When YNbO4 (space group C2/m, monoclinic) is calculated with GAM, the mean electronic dielectric constant ε_∞ is 4.271 and the zero-frequency electronic refractive index (directional average) is 2.067.